At the HSE level, interstitial H next to interstitial H in monoclinic ZrO2 [P21/c] (in its lowest form at each charge) (remark: it may have changed its form; not checked against measurements) shows a ΔE_form (+2% biaxial strain, (001) plane, q = 0) of -139 meV.
At the HSE level, W_Hf in ordered Hf0.5Zr0.5O2 [Pc, no. 7] (ordered alloy, ground-state structure in each charge state) (remark: it may have changed its form; not checked against measurements) shows a ΔE_form (+2% biaxial strain, (001) plane, q = +2, E_F at VBM) of -97 meV.